rhombohedral PbCdSSe [#160], at 4 GPa by LDA (VWN) -> harmonic average of the effective mass of holes over crystal directions 0.396 m_0
monoclinic ordered NbAs0.125P0.875 [#5], +0.75% biaxial strain parallel to (001) by GGA-PBE -> strain-induced change in total energy 2.151 meV atom⁻¹, mean biaxial stress (tension positive) 3.037 GPa
Sn3Ge [P-4m2], -2.4% biaxial strain in the (001) plane by GFN1-xTB (tight binding) -> minimum optical phonon frequency ω_min at the Γ point (imaginary modes negative) 12.45 1/cm
hexagonal Rb4CuAsBr3 [#187] by PET-OMat-S (machine-learned potential) -> E_form -1.17 eV/atom
trigonal Ga5AlP4As2 [#156], uniaxially strained by +0.8% along [11-20] by GGA-PBEsol (remark: doubtful: the result may have an error that comes from the set-up or the analysis) -> conduction-band effective mass 0.22 m_0
orthorhombic ordered InP0.25As0.5Sb0.25 [#38], uniaxially strained by +0.8% along [010] by GGA-PBE -> volume 30.6 A^3/atom
Na2CuBr3 [P-3m1], on the lattice of Ag2CuBr3 by AM05 -> calculated minimum direct energy gap 1.676 eV
monoclinic Hf6C5 [#12] by PET-MAD-S 1.6 (machine-learned potential) -> volume 13.6 A^3/atom
hexagonal ordered InGa0.5Al0.5O3 [#187], +2% biaxial strain parallel to (11-20), zero out-of-plane strain by rSCAN (remark: doubtful) -> harmonic average of the effective mass of holes over crystal directions 1.981 m_0
orthorhombic ordered Ge0.5Si0.5O2 [#65] by CHGNet 0.3.0 (machine-learned potential) -> volume 8.9 A^3/atom
rhombohedral Li7NbO6 [#146], +3% biaxial strain parallel to (10-10), zero out-of-plane strain by PET-OMAD-S (machine-learned potential) -> strain-induced change in total energy 10.88 meV atom⁻¹, mean biaxial stress (tension positive) 5.908 GPa
monoclinic Sn2Bi2Te5 [#8], using the Ge2Bi2Te5 cell parameters by HSE03 -> calculated E_gap 0.00 eV
Ge2SiN4 [P21/m], +3% biaxial strain in the (001) plane, other dimensions held by GGA-PBE -> conduction-band effective mass 0.28 m_0
monoclinic LaAlTa2O8 [#5] by revPBE -> calculated E_gap 3.57 eV
orthorhombic Ag3In3SnSb [#25], uniaxially strained by +2.4% along [010] by r²SCAN -> average DOS within approximately ±0.2 eV of the Fermi level 0.357 states/eV per atom
GaAl2P2As [Cm], +2% biaxial strain in the (001) plane by SevenNet-0 (machine-learned potential) -> strain-induced change in total energy 7.574 meV atom⁻¹, mean biaxial stress (tension positive) 2.760 GPa
GeS, freestanding sheet, +2.4% in-plane uniaxial strain perpendicular to the shortest lattice vector by GGA-PBEsol -> lattice parameter a 3.688 angstrom, average nearest-neighbor distance ⟨dNN⟩ 2.380 angstrom, z_max − z_min of the atomic positions 2.450 angstrom, shortest center-to-vertex distance in the S coordination polyhedron 2.380 angstrom, longest center-to-vertex distance in the S coordination polyhedron 2.485 angstrom, in-plane transverse strain -1.242 %
tetragonal ordered PbHf0.5Ti0.5O3 [#107], +2% biaxial strain parallel to (100), zero out-of-plane strain by GGA-PBEsol -> harmonic average of the effective mass of holes over crystal directions 0.533 m_0, strain-induced change in total energy 8.670 meV atom⁻¹, mean biaxial stress (tension positive) 5.366 GPa
orthorhombic HfNbTi2O8 [#35], at 5 GPa by GGA-PBEsol -> magnetic moment 0.06 μB per atom
MgPb2S2Se [Immm], -1.2% biaxial strain in the (001) plane by PET-MAD-S 1.6 (machine-learned potential) -> volume 24.2 A^3/atom
α-Sc, at 3 GPa by MACE-MPA-0 (machine-learned potential) -> minimum optical phonon frequency ω_min at the Γ point (imaginary modes negative) 149.1 1/cm
cubic Pb2LaNbO6 [#225] by GGA-PBEsol -> conduction-band effective mass 0.28 m_0
normal spinel Mg2TiO4 by DFT-LDA -> volume 10.2 A^3/atom
rhombohedral LiInO2 [#166] by r²SCAN -> volume 13.5 A^3/atom
CrCl3, freestanding sheet, using the CrBr3 cell parameters by GGA-PBEsol -> magnetic moment 0.75 μB per atom
monoclinic BiSb [#11] by GGA-PBEsol -> volume 32.4 A^3/atom
rock-salt InAs [#225] by GGA-PBEsol -> lattice parameter a 5.650 angstrom, volumetric mass density 6.987 g/cc, average nearest-neighbor distance ⟨dNN⟩ 2.825 angstrom [measured: InAs (phase not stated): density 5.67 g/cm³ (single crystal, 4 K)]
trigonal NiCuAl3 [#156] by DFT-LDA -> average DOS within approximately ±0.2 eV of the Fermi level 0.197 states/eV per atom
hexagonal LaRu3GeSi [#188] by GGA-PBEsol -> volume 16.7 A^3/atom
orthorhombic Na6Cl5Br [#65] by SevenNet-l3i5 (machine-learned potential) -> bulk elastic modulus 23 GPa
cubic AuLi [#221], using the AuMg cell parameters by PET-OMat-S (machine-learned potential) -> elastic stiffness c11 13.87 GPa, elastic stiffness c12 23.86 GPa, elastic stiffness c44 20.55 GPa
CuPt-type GaAs0.5Sb0.5 by r²SCAN (remark: doubtful: it includes the strain energy of another functional's geometry) -> E_form -0.30 eV/atom